Simulation summary

* Ni6FeMn (P4/mmm, tetragonal): MACE-MPA-0 (machine-learned potential) incompressibility 197 GPa
* SnCuIn2 (C2/m, monoclinic), at p = 0.5 GPa: TPSS density of states within about 0.2 eV of the Fermi energy 0.399 states/eV per atom, mean Fermi velocity ⟨v_F⟩ 11.00 10⁵ m/s
* Ta2MoReS8 (Cm), +2.4% biaxial strain in the (100) plane: r2SCAN+D3(BJ) distance from S to its farthest first-shell neighbor 2.484 angstrom, out-of-plane strain ε_⊥ for the (100) orientation -1.024 %
* ordered Sn0.25Ge0.75Br2 (P-6m2, hexagonal), -1.5% isotropic strain within the (0001) plane: rev-vdW-DF2 strain energy 2.461 meV atom⁻¹, average in-plane stress (tensile positive) -0.788 GPa